DFT-PBEsol gives LiPSe2 (Cc) a hole eff. mass (directional harmonic avg.) of 0.345 m₀.
DFT-PBE predicts that orthorhombic HfTi3O8 (No. 25) (remark: doubtful) has a hole eff. mass (directional harmonic avg.) of 1.126 m₀.
DFT-PBEsol predicts that trigonal Al3P2As (No. 156) has a hole eff. mass (directional harmonic avg.) of 0.304 m₀.
revTPSS predicts that hexagonal Lu2GaBiO6 (No. 187) has a hole eff. mass (directional harmonic avg.) of 0.909 m₀.
DFT-PBE predicts that orthorhombic Ba3ZrTi2O9 (No. 38) ((100) biaxial strain, ε = +3%) has a hole eff. mass (directional harmonic avg.) of 1.488 m₀ and an avg. in-plane stress (+ = tension) of 3.917 GPa.
WC gives a sheet of Bi2Te2Se (isotropic in-plane strain of +3%) a hole eff. mass (directional harmonic avg.) of 0.537 m₀.
r²SCAN+rVV10 predicts that tetragonal SrMgS2 (No. 123) (lattice parameters set to SrMgSe2 values) has a hole eff. mass (directional harmonic avg.) of 0.526 m₀.
PBE+D3(BJ) predicts that tetragonal B2NP (No. 115) has a hole eff. mass (directional harmonic avg.) of 0.268 m₀, a Hill shear modulus of 221.1 GPa, an isotropic Young's modulus in the Voigt–Reuss–Hill (VRH) scheme of 500.1 GPa, an elastic stiffness constant C11 of 518.1 GPa and an elastic stiffness constant C12 of 29.27 GPa.
DFT (LDA) gives orthorhombic YScAlN3 (No. 44) a hole eff. mass (directional harmonic avg.) of 0.420 m₀.
PBE+D3 gives trigonal RbAu3O2 (No. 164) a hole eff. mass (directional harmonic avg.) of 0.612 m₀.
DFT-PBE gives tetragonal Ba2ZrTiO6 (No. 123) (sheared by +1.2% between the [100] and [001] axes) a hole eff. mass (directional harmonic avg.) of 1.188 m₀.
rSCAN predicts that ilmenite-type MgGeO3 (R-3) (at 2.5 GPa) has a hole eff. mass (directional harmonic avg.) of 1.988 m₀.
GFN1-xTB (tight binding) predicts that alpha-Si3N4 (sheared by +3% between the [1-100] and [0001] axes) (remark: doubtful) has a hole eff. mass (directional harmonic avg.) of 2.400 m₀.
optB88-vdW gives cubic BaZrO3 (Pm-3m) (remark: doubtful) a hole eff. mass (directional harmonic avg.) of 1.221 m₀.
DFT-PBE predicts that cubic Sr2TiMnO6 (No. 225) (remark: doubtful) has a hole eff. mass (directional harmonic avg.) of 2.829 m₀.
DFT-r2SCAN predicts that hexagonal GeS2 (No. 180) has a hole eff. mass (directional harmonic avg.) of 1.285 m₀.
DFT-PBEsol predicts that rock-salt SrTe (Fm-3m) has a hole eff. mass (directional harmonic avg.) of 0.326 m₀.
DFT-PBEsol gives monoclinic LiCO2 (No. 14) a hole eff. mass (directional harmonic avg.) of 1.756 m₀.
rev-vdW-DF2 gives monoclinic InGaS3 (No. 12) ((001) biaxial strain, ε = +0.5%) (remark: doubtful) a hole eff. mass (directional harmonic avg.) of 1.120 m₀.
rVV10 predicts that trigonal Sc2Ge2Te5 (No. 164) ((0001) biaxial strain, ε = -3%) has a hole eff. mass (directional harmonic avg.) of 0.375 m₀, a strain energy per atom of 14.23 meV per atom and an avg. in-plane stress (+ = tension) of -2.659 GPa.
DFT (LDA) gives monoclinic W4SeTe7 (No. 6) (remark: doubtful) a hole eff. mass (directional harmonic avg.) of 1.314 m₀.
DFT-PBE predicts that tetragonal Al2GaAs3 (No. 119) ((110) biaxial strain, ε = +3%) has a hole eff. mass (directional harmonic avg.) of 0.128 m₀, a strain energy per atom of 13.23 meV per atom and an avg. in-plane stress (+ = tension) of 2.895 GPa.
DFT-r2SCAN predicts that rhombohedral GaAlO3 (No. 155) (remark: doubtful) has a hole eff. mass (directional harmonic avg.) of 1.533 m₀.
RPBE predicts that monoclinic CdHgBr4 (No. 12) (lattice parameters set to CdHgCl4 values) (remark: doubtful) has a hole eff. mass (directional harmonic avg.) of 0.778 m₀.
DFT-PBE gives trigonal YAlN2 (No. 156) a hole eff. mass (directional harmonic avg.) of 1.835 m₀.
GFN1-xTB (tight binding) gives monoclinic GeSi2N4 (No. 11) (under uniaxial strain of +2.4% in the [001] direction, other dimensions fixed) a hole eff. mass (directional harmonic avg.) of 2.215 m₀, a strain energy per atom of 5.877 meV per atom and a uniaxial stress (+ tensile, − compressive) of 6.539 GPa.
DFT-PBEsol predicts that monoclinic SiO2 (No. 15) (remark: doubtful) has a hole eff. mass (directional harmonic avg.) of 2.563 m₀.
DFT-PBEsol gives anatase HfO2 ((001) biaxial strain, ε = +1%) (remark: doubtful) a hole eff. mass (directional harmonic avg.) of 1.645 m₀.
DFT-PBEsol predicts that tetragonal Y2ScInN4 (No. 99) has a hole eff. mass (directional harmonic avg.) of 0.365 m₀.
DFT-PBEsol predicts that wurtzite AlN (No. 186) (pressurized to 6 GPa) has a hole eff. mass (directional harmonic avg.) of 0.671 m₀.
DFT (LDA) predicts that trigonal WMoS3Se (No. 156) has a hole eff. mass (directional harmonic avg.) of 0.729 m₀.
mBJ predicts that orthorhombic KYHf2O6 (No. 38) (lattice parameters set to KLaHf2O6 values) has a hole eff. mass (directional harmonic avg.) of 1.984 m₀.